First-principles data

Task: estimate the r2SCAN+rVV10 result for Sn₂Ge₂Sb₅ (R3m).
Answer: volume 30 Å³ per atom

Q: What does HSE06+D3 give for Cu₂CdGeTe₃Se (Cm)?
A: The volume is 26 Å³ per atom.

Task: estimate the r2SCAN result for Ti₆CrFe₅N₂ (P4mm).
Answer: volume 12 Å³ per atom

Task: estimate the r2SCAN result for Na₂CdSiO₄ (Pc).
Answer: volume 14 Å³ per atom

Task: estimate the r2SCAN+U result for InMoO₃ (Pnma).
Answer: volume 12 Å³ per atom

Task: estimate the r2SCAN+rVV10 result for LiAgTe (I4̄c2) (no spin).
Answer: volume 22 Å³ per atom

Q: What does r2SCAN give for NbC₈ (P6/mmm)?
A: The volume is 9 Å³ per atom.

Q: What does r2SCAN+U give for CoGaO₃ (C2/m) (no spin)?
A: The volume is 10 Å³ per atom.

Q: What does r2SCAN give for α-Rh₂O₃ (no spin)?
A: The volume is 11 Å³ per atom.

Q: What does r2SCAN give for Na₄(OCN)I₃ (Pnma)?
A: The volume is 26 Å³ per atom.

Task: estimate the r2SCAN result for AlGe₂MoN₅ (Imm2).
Answer: volume 11 Å³ per atom

Q: What does r2SCAN give for NaCu₂TiTe₃ (R3m)?
A: The volume is 24 Å³ per atom.

Q: What does HSE06 give for Pt₂TiO₆ (P2/m)?
A: The volume is 11 Å³ per atom.

Task: estimate the r2SCAN result for Ir₄Si₃ (Pnma).
Answer: volume 15 Å³ per atom

Q: What does r2SCAN+rVV10 give for Y2Cu3As4 (P4/nmm)?
A: The volume is 18 Å³ per atom.

Q: What does r2SCAN give for Ruddlesden-Popper SrLa2Al2O7 (I4/mmm)?
A: The volume is 12 Å³ per atom.

Q: What does r2SCAN give for Ba₂Sb₂Te₅ (P2₁2₁2)?
A: The volume is 38 Å³ per atom.

Q: What does r2SCAN give for Pt3AlO2 (R-3m)?
A: The volume is 12 Å³ per atom.

Q: What does r2SCAN+rVV10 give for HfRuTaO₇ (P2₁/c)?
A: The volume is 10 Å³ per atom.

Task: estimate the r2SCAN+U result for Ba₂NbMoO₆ (Fm3̄m).
Answer: volume 14 Å³ per atom

Q: What does r2SCAN+rVV10 give for In₂BiSe (R3̄m) (no spin)?
A: The volume is 27 Å³ per atom.

Q: What does r2SCAN+rVV10 give for LaWO₅ (P1̄)?
A: The volume is 13 Å³ per atom.

Task: estimate the r2SCAN+U result for FeSc₃O₆ (R3).
Answer: volume 11 Å³ per atom

Q: What does r2SCAN+rVV10 give for LaNbF₇ (P2₁/c)?
A: The volume is 13 Å³ per atom.

Q: What does r2SCAN give for MgTa2Mn (P4/nmm)?
A: The volume is 17 Å³ per atom.

Task: estimate the r2SCAN+rVV10 result for InSnSiSb (Pc).
Answer: volume 31 Å³ per atom

Q: What does r2SCAN give for Fe₅Ga (Cmmm)?
A: The volume is 12 Å³ per atom.

Q: What does r2SCAN+rVV10 give for tetragonal BaC₂?
A: The volume is 23 Å³ per atom.

Q: What does r2SCAN give for SrZnTi₂N₄ (P2₁3)?
A: The volume is 14 Å³ per atom.

Task: estimate the r2SCAN result for Cu₂MoO₃ (P3) (no spin).
Answer: volume 14 Å³ per atom

Task: estimate the r2SCAN result for Hf₄ZrC₅ (I4/m).
Answer: volume 13 Å³ per atom

Task: estimate the HSE06 result for MgTiO₂ (P1̄).
Answer: volume 10 Å³ per atom